First-principles data

| Crystal | Case | Theory | Remark | Result |
|---|---|---|---|---|
| clean (110) facet of W | reaction MoCl5 → MoCl4* + Cl* at a full inhibitor layer of bis(dimethylamino)dimethylsilane (bound by SiMe2(NMe2)2 → SiC4H12N* + C2H6N*; 1.3 per nm²), supercell area 1.48 nm², p_gas = 10 Pa | transition-state theory on optB88-vdW//r2SCAN+rVV10 | not checked against measurements; an unconfirmed saddle; the inhibitors move aside, over an unknown barrier; with estimated vibrations | lg(k_rev/s⁻¹), T = 400 °C 11.7; log10 of the reaction probability per impingement at T = 400 °C 0.0 |
| clean (100) surface of TiN | reaction MoOCl4 → MoOCl3* + Cl* at a full inhibitor layer of acetylacetone (enol) (bound by Hacac → C5H7O2* + ½ H2; 3.4 per nm²), supercell area 1.78 nm², p_gas = 10 Pa | transition-state theory on optB88-vdW//r2SCAN+rVV10 | not checked against measurements; a product has no bond to the surface, and might desorb; each molecule is taken to wait as the bound ion; its electronic state is in doubt; with estimated vibrations | lg(k_rev/s⁻¹), T = 400 °C 4.0 |